Computed values

monoclinic CdF2·2H2O [#12]
functional: r²SCAN+rVV10
enthalpy of formation: -1.53 eV atom⁻¹

rhombohedral LiZr2As3O12 [#167]
functional: DFT (r2SCAN)
enthalpy of formation: -2.25 eV atom⁻¹